Simulation summary

[PBEsol ΔSCF on r²SCAN+rVV10 geometries] hydroxylated α-cristobalite SiO2(101) (single silanols, 4.9 OH/nm²), O atom (in C2H8AlHfO3; bonded to H, Al and Hf) of the adsorbed product of the step Hf-O-H* + AlMe3 → Hf-O-AlMe2* + CH4 (earlier: HfCl4 binds at O-H and loses Cl as HCl, then H2O replaces the grafted group's Cl with OH, releasing HCl (three times)), at a coverage of 0.61/nm² (remark: its lab check passed, but had no case like this; the product may have lower forms): binding energy Eb of the oxygen 1s level with respect to the vacuum level of the surface without adsorbates (calibrated to one measured line) = 538.79 eV, O 1s BE shift from the substrate signal = 0.85 eV
[PBEsol ΔSCF on r²SCAN+rVV10 geometries] bare a-InGaZnO4, surface O atom (bonded to Ga, Zn and In, and to Si of the adsorbate; 1.8 Å below the adsorbate-free surface's top heavy atom) beside intact adsorbed SiF4, at a coverage of 0.86/nm² (remark: its lab check passed, but had no case like this; one small patch, and a learned potential made the glass): binding energy Eb of the oxygen 1s level with respect to the vacuum level of the surface without adsorbates (calibrated to one measured line) = 536.93 eV, O 1s BE shift from the substrate signal = 0.84 eV
[HSE06 ΔSCF on r²SCAN+rVV10 geometries] fluorinated α-Al2O3(1-102), with 8.2 terminal F and 8.2 bridging F per nm², surface O atom (bonded to 4 Al; 3.5 Å below the surface's top heavy atom; one of 10 alike) (remark: its lab check passed, but had no case like this; the surface is metastable, as it has a lower form): binding energy Eb of the oxygen 1s level with respect to the vacuum level on a scale anchored to one measured peak = 541.07 eV, O 1s BE shift from the substrate signal = -0.14 eV
[PBEsol ΔSCF on r²SCAN geometries] TiN(001)/monoclinic HfO2(010)/TiN(001) capacitor, added O atom (bonded to 3 Hf at 2.10 to 2.20 Å and 1 Ti at 2.16 Å; 2.1 Å into the monoclinic HfO2(010) from the electrode's outer plane) at interstitial O (2.1 Å into the monoclinic HfO2(010) from the electrode's outer plane) in a stack (remark: atoms' shifts narrowly missed their lab check; one small model of the interface; the stack has a lower, rebuilt form; includes a wider rearrangement of the stack; atoms move off their sites; the oxide's binding energies are probably too high): EB(O 1s) relative to EF, calibrated to one measured peak = 531.53 eV
[r²SCAN ΔSCF on r²SCAN+rVV10 geometries] hydroxylated (-111) surface of monoclinic HfO2 with 2.3 terminal and 2.3 bridging OH groups per nm², surface O atom (bonded to 3 Hf, and to Hf of the adsorbate; 1.5 Å below the adsorbate-free surface's top heavy atom) beside the adsorbed product of the step O-H* + O-Hf(C5H5)(NMe2)2* → (O)2Hf(C5H5)(NMe2)* + HNMe2 (earlier: HfCp(NMe2)3 binds at O-H and loses NMe2 as HNMe2), at a coverage of 0.76/nm² (remark: its lab check passed, but had no case like this; the product may have lower forms): binding energy Eb of the oxygen 1s level with respect to the vacuum level of the surface without adsorbates (calibrated to one measured line) = 534.69 eV, O 1s BE shift from the substrate signal = -0.52 eV, initial-state contribution to the substrate-referenced oxygen 1s binding-energy shift = -0.45 eV, final-state component of the O 1s CLS (referenced to the substrate line) = -0.07 eV
[LAK ΔSCF on r²SCAN geometries] TiN(001)/m-ZrO2(010)/TiN(001) stack with 5.5 extra O atoms per nm², O atom (bonded to 1 Ti at 1.91 Å and 2 Zr at 2.07 to 2.14 Å; bonded to the added Ti; 4.3 Å into the monoclinic ZrO2(010) from the electrode's outer plane) at Ti on Zr's site (3.0 Å into the monoclinic ZrO2(010) from the electrode's outer plane) in a stack (remark: atoms' shifts narrowly missed their lab check; one small model of the interface; the oxide's binding energies are probably too high): EB(O 1s) relative to EF, calibrated to one measured peak = 530.08 eV
[PBEsol ΔSCF on r²SCAN+rVV10 geometries] p(2×2)-O/Ir(111) (0.25 ML, fcc hollow), O atom (bonded to C; accepting an H bond from O) of intact adsorbed acetylacetone (enol), at a coverage of 0.98/nm² (remark: its lab check passed, but had no case like this; a bond of the surface opens): EB(O 1s) (EF = 0, calibrated to one experimental line) = 530.66 eV
[PBEsol ΔSCF on r²SCAN geometries] a-Al2O3 with W(110) top and bottom electrodes, O atom (bonded to 1 Al at 1.82 Å and 3 W at 2.19 to 2.28 Å; 1.5 Å outside the electrode's outer plane) in a stack (remark: atoms' shifts narrowly missed their lab check; one small model of the interface; the stack has a lower, rebuilt form; the oxide's binding energies are probably too high): EB(O 1s) relative to EF, calibrated to one measured peak = 531.59 eV
[r²SCAN ΔSCF on r²SCAN+rVV10 geometries] MgO(111) after surface hydroxylation, with 13.1 OH/nm² in bridging positions, surface O atom (bonded to H and 3 Mg, and to Hf of the adsorbate; 0.2 Å above the adsorbate-free surface's top heavy atom; one of 2 alike) beside the adsorbed product of the step O-H* + Hf(NMe2)4 → O-Hf(NMe2)3* + HNMe2, at a coverage of 1.09/nm² (remark: its lab check passed, but had no case like this; the product may have lower forms): binding energy Eb of the oxygen 1s level with respect to the vacuum level of the surface without adsorbates (calibrated to one measured line) = 534.38 eV, O 1s BE shift from the substrate signal = 2.15 eV, initial-state contribution to the substrate-referenced oxygen 1s binding-energy shift = 1.79 eV, final-state component of the O 1s CLS (referenced to the substrate line) = 0.36 eV
[PBEsol ΔSCF on r²SCAN+rVV10 geometries] bare (110) face of RuAl, O atom (in OH; bonded to H, and to Al and 2 Ru of the surface; one of 2 alike) of reacted H2O2 (split into 2 × OH (on Al and Ru)), at a coverage of 1.00/nm² (remark: its lab check passed, but had no case like this; other products may be lower): EB(O 1s) (EF = 0, calibrated to one experimental line) = 532.38 eV
[PBEsol ΔSCF on r²SCAN+rVV10 geometries] hydroxylated hexagonal La2O3(0001) (10.0 OH/nm²), O atom (in CH3O3S; bonded to S, and to La of the surface; accepting an H bond from O) of the adsorbed product of the step OH* + MeSO3H → O3SMe* + H2O, at a coverage of 0.83/nm² (remark: its lab check passed, but had no case like this; one of several forms of this termination; the surface is metastable, as it has a lower form; the product may have lower forms; a little less sure, as it converged slowly): binding energy Eb of the oxygen 1s level with respect to the vacuum level of the surface without adsorbates (calibrated to one measured line) = 536.13 eV
[r²SCAN ΔSCF on r²SCAN+rVV10 geometries] hydroxylated anatase TiO2 (001) facet with 4.7 singly coordinated OH groups per nm², surface O atom (bonded to H and 2 Ti, and to Ti of the adsorbate; 1.2 Å below the adsorbate-free surface's top heavy atom) beside the adsorbed product of the step O-Ti(OiPr)3* + H2O → O-Ti(OH)(OiPr)2* + iPrOH (earlier: Ti(OiPr)4 binds at O-H and loses OiPr as iPrOH), at a coverage of 0.78/nm² (remark: its lab check passed, but had no case like this; the real surface's full reconstruction is left out; the product may have lower forms): binding energy Eb of the oxygen 1s level with respect to the vacuum level of the surface without adsorbates (calibrated to one measured line) = 537.20 eV, O 1s BE shift from the substrate signal = 1.55 eV, initial-state contribution to the substrate-referenced oxygen 1s binding-energy shift = 0.39 eV, final-state component of the O 1s CLS (referenced to the substrate line) = 1.16 eV
[RPBE ΔSCF on r²SCAN+rVV10 geometries] Ru(0001) slab with H adatoms in threefold fcc sites at full monolayer coverage, O atom (in C2H5O; bonded to C, and to 3 Ru of the surface) of reacted MeCHO (turned into C2H5O (with H from the slab, on Ru)), at a coverage of 0.99/nm² (remark: other products may be lower): EB(O 1s) (EF = 0, calibrated to one experimental line) = 531.34 eV
[RPBE ΔSCF on r²SCAN+rVV10 geometries] uncovered (110) face of molybdenum, O atom (in CO; bonded to C, and to 2 Mo of the surface; one of 2 alike) of the adsorbed product of the step Co(C5H5)(CO)* → Co(C5H5)* + CO* (earlier: CoCp(CO)2 dissociates at its bond to CO), at a coverage of 0.89/nm² (remark: its lab check passed, but had no case like this; the product may have lower forms): EB(O 1s) (EF = 0, calibrated to one experimental line) = 531.62 eV
[r²SCAN ΔSCF] metal-insulator-metal stack of amorphous HfO2 and amorphous SiO2 with TiN(001) electrodes (oxygen excess of 1.7 nm⁻²), O atom (bonded to 1 H at 0.99 Å, 1 Si at 1.67 Å and 1 Ti at 2.19 Å; bonded to the added H; 2.1 Å into the amorphous SiO2 from the electrode's outer plane) at interstitial H (2.3 Å into the amorphous SiO2 from the electrode's outer plane) in a stack (remark: atoms' shifts narrowly missed their lab check; one small model of the interface; the oxide's binding energies are probably too high): EB(O 1s) relative to EF, calibrated to one measured peak = 533.24 eV
[HSE06 ΔSCF] ZrO2/SiO2 on a (001)-oriented silicon substrate, mean line of the regular O atoms inside the amorphous SiO2 on the channel's upper face in a stack (remark: one small model of the interface): O 1s peak position in binding energy (zero at the Si VBM, one-point experimental calibration) = 531.94 eV
[HSE06 ΔSCF on r²SCAN+rVV10 geometries] bare monoclinic ZrO2(-111), O atom (in C2H3O2; bonded to C, and to Zr of the surface; one of 2 alike) of reacted acetic acid (split into C2H3O2 (on Zr) and H (on O)), coverage 0.75 per nm² (remark: its lab check passed, but had no case like this; other products may be lower): binding energy Eb of the oxygen 1s level with respect to the vacuum level of the surface without adsorbates (calibrated to one measured line) = 537.11 eV, O 1s BE shift from the substrate signal = 1.93 eV
[HSE06 ΔSCF on r²SCAN+rVV10 geometries] bare Si(100) p(2×2) surface with tilted dimers, O atom (bonded to C and Al, and to Si of the surface) of intact adsorbed AlMe2(OiPr), at a coverage of 0.85/nm² (remark: its lab check passed, but had no case like this; at best metastable, as a reacted form is lower): binding energy Eb of the oxygen 1s level with respect to the vacuum level of the surface without adsorbates (calibrated to one measured line) = 537.53 eV
[r²SCAN ΔSCF on r²SCAN+rVV10 geometries] bare AlN(10-10), O atom (in ClMoO2; bonded to Mo) of the adsorbed product of the step MoO2Cl2 → MoO2Cl* + Cl*, coverage 1.08 per nm² (remark: its lab check passed, but had no case like this; the product may have lower forms): binding energy Eb of the oxygen 1s level with respect to the vacuum level of the surface without adsorbates (calibrated to one measured line) = 535.63 eV
[r²SCAN ΔSCF on r²SCAN+rVV10 geometries] fluorinated wurtzite ZnO(0001), with 5.6 bridging F per nm², surface O atom (bonded to 4 Zn; 2.0 Å below the surface's top heavy atom; one of 6 alike) (remark: its lab check passed, but had no case like this; the slab has an unscreened polarization field): binding energy Eb of the oxygen 1s level with respect to the vacuum level on a scale anchored to one measured peak = 535.78 eV, final-state component of the O 1s CLS (referenced to the substrate line) = 0.25 eV
[r²SCAN ΔSCF on r²SCAN+rVV10 geometries] gaseous propionic acid (EtCOOH), O atom (bonded to H and C), isolated molecule: binding energy Eb of the oxygen 1s level with respect to the vacuum level on a scale anchored to one measured peak = 540.01 eV, O 1s core-level shift with respect to O bound to 2 H atoms in gaseous H2O = 0.11 eV, initial-state contribution to the oxygen 1s chemical shift from oxygen with 2 bonded hydrogen neighbours in H2O vapour = 1.25 eV, O 1s final-state shift (screening part only) vs. O bonded to 2 H in H2O(g) = -1.14 eV